Computed values

Compound  Symmetry  Case  Theory  Remark  Shift of the defect formation energy on -1.5% hydrostatic volume change, q = -2, Fermi level pinned at the valence band maximum [meV]  Shift of the defect formation energy on +1.5% hydrostatic volume change, q = -2, Fermi level pinned at the valence band maximum [meV]  E_form(ε_biax = -2%) − E_form(ε_biax = 0), (001) plane, q = -2, EF = EV [meV]  E_form(ε_biax = +2%) − E_form(ε_biax = 0), (001) plane, q = -2, EF = EV [meV]  Strain-induced shift in formation energy for charge state q = -2 with EF at the valence band maximum, uniaxial stress along [100], ε = -1% [meV]  Strain-induced shift in formation energy for charge state q = -2 with EF at the valence band maximum, uniaxial stress along [100], ε = +1% [meV]
monoclinic hafnium(IV) oxide  No. 14  Si_Hf-Ca_Hf complex, global-minimum configuration found for each charge state  HSE06  not checked against measurements  183  -157  236  -315  180  -187